crystal; space group; system; method; surface energy [J/m2]
BaPd2Ge; R-3m; (10-10) surface, 12.6 Å film; r2SCAN; 0.99
tetragonal AlGaAu2Ca; P4/nmm; (100) facet, 6.5 Å thick film; r2SCAN; 0.99
Sr2Cu2HfSe5; C2/m; (010) surface, 6.0 Å film; PBEsol; 0.74
NaBTiO4; I-4; (100) surface, 7.4 Å film; r2SCAN; 1.92